First-principles data

GFN1-xTB (tight binding) gives Ge3C (space group Cm) a lowest zone-center optical phonon frequency (negative if imaginary) of 41.66 cm^-1. DFT (PBEsol) predicts that Si5C4Ge (space group Cm, no. 8) (under +4.5% shear between [100] and [010]) has an average DOS within approximately ±0.2 eV of the Fermi level of 0.113 states/eV per atom. DFT (PBE) predicts that an isolated sheet of Sn3ZrS8 (in-plane strain: +2.4%, biaxial) has an electron effective mass of 0.39 m_e. In the lab, LiCl (Fm-3m) shows a band gap of 9.33 eV. HSE06 hybrid DFT predicts that rock-salt lithium chloride (space group Fm-3m, no. 225) has a theoretical Eg^dir of 8.001 eV. DFT (PBEsol) predicts that RuZrSr2O6 (space group I4/m, no. 87) (uniaxial [100] strain of +2.4%) has a magnetic moment per atom of 0.20 μ_B/atom. Experiment gives NbC (Fm-3m) a bulk modulus of 300 GPa (ultrasonic). SevenNet-0 (machine-learned potential) gives niobium carbide (NbC) (space group F-43m, no. 216) a bulk modulus B0 of 208 GPa. PBE+D3(BJ) predicts that Mo2S3Se (space group P21/m) has a lattice parameter a of 5.502 Å, a unit cell dimension b of 3.179 Å, a c-axis length of 12.28 Å, a crystal density of 5.673 g/cm3, a ⟨dNN⟩ of 2.419 Å and a conventional unit cell angle β of 90.44 deg. PBE+D3(BJ) gives PbCdS2 (space group P3m1, no. 156) a cell volume per atom of 30.4 Å³ per atom.